DFT results

gas-phase dissociation YCl3(NCMe)⁻ → YCl2(NCMe)⁻ (rearranged) + Cl, NCMe: acetonitrile; ωB97M-V//ωB97X-D3(BJ) (remark: not checked against measurements); dissociation energy at 0 K 2.98 eV